At the DFT (r2SCAN) level, hexagonal HfN in P63/mmc shows a density of states within about 0.2 eV of the Fermi level of 0.250 states/eV per atom. According to r2SCAN+D3(BJ), monoclinic In3GaN3As in Pm has a density of states within about 0.2 eV of the Fermi level of 0.103 states/eV per atom. According to DFT (r2SCAN), B2 AuZn in Pm-3m has a density of states within about 0.2 eV of the Fermi level of 0.226 states/eV per atom and a mean Fermi velocity of 15.89 10⁵ m/s. At the DFT (r2SCAN) level, Ga2O2Se in I4/mmm shows a density of states within about 0.2 eV of the Fermi level of 0.185 states/eV per atom. According to DFT (PBE), In2NP in R3m has a density of states within about 0.2 eV of the Fermi level of 0.123 states/eV per atom. At the DFT (PBE) level, MAX-phase Ti2GaC shows a density of states within about 0.2 eV of the Fermi level of 0.343 states/eV per atom. According to DFT (r2SCAN), hexagonal MoP (+2.4% strain applied along the [11-20] axis) has a density of states within about 0.2 eV of the Fermi level of 0.406 states/eV per atom and a mean Fermi velocity of 5.963 10⁵ m/s. According to WC, fluorite-type CoSi2 (-3% strain applied along the [111] axis) has a density of states within about 0.2 eV of the Fermi level of 0.342 states/eV per atom, a mean Fermi velocity of 7.352 10⁵ m/s and a uniaxial stress, positive in tension of -7.831 GPa. As measured, Ag (Fm-3m) at ambient pressure has a plasma energy of 8.88 eV (Drude fit to reflectance). At the DFT (LDA) level, fcc Ag (3 GPa) shows a density of states within about 0.2 eV of the Fermi level of 0.259 states/eV per atom, a mean Fermi velocity of 14.29 10⁵ m/s, a Drude plasma energy (mean over directions) of 9.315 eV and a resistivity times mean free path, ρλ (mean over directions) of 8.207 10⁻¹⁶ Ω m². At the PBE+SOC level, Ag2Br3 in R-3c shows a density of states within about 0.2 eV of the Fermi level of 1.124 states/eV per atom. At the PW91 level, orthorhombic Mn2Ni2N in Cmmm (6 GPa) shows a density of states within about 0.2 eV of the Fermi level of 0.736 states/eV per atom, a spin polarisation near the Fermi level of -27.47 % and a largest spin moment on one atom of 2.521 μB. According to LDA (VWN), monoclinic AlNbAs2Cl2 in P2/m (8 GPa) has a density of states within about 0.2 eV of the Fermi level of 0.460 states/eV per atom. According to rSCAN, tetragonal CrMn2GaN in P4/mmm (remark: doubtful) has a density of states within about 0.2 eV of the Fermi level of 0.573 states/eV per atom, a spin polarisation near the Fermi level of -7.36 % and a largest spin moment on one atom of 2.683 μB. According to rSCAN, orthorhombic SnHgSeTe in Pmm2 (+1.5% strain applied along the [010] axis) has a density of states within about 0.2 eV of the Fermi level of 0.184 states/eV per atom, a mean Fermi velocity of 7.035 10⁵ m/s, an energy relative to the unstrained cell of 1.620 meV/atom and a uniaxial stress, positive in tension of 1.211 GPa. According to DFT (PBEsol), NaHg2 in Fd-3m (on the lattice of NaAg2) (remark: doubtful) has a density of states within about 0.2 eV of the Fermi level of 0.299 states/eV per atom. According to DFT (PBEsol), rhombohedral BaTi2HfO6 in R32 (6 GPa) has a density of states within about 0.2 eV of the Fermi level of 0.442 states/eV per atom, a spin polarisation near the Fermi level of 25.72 % and a largest spin moment on one atom of 0.481 μB.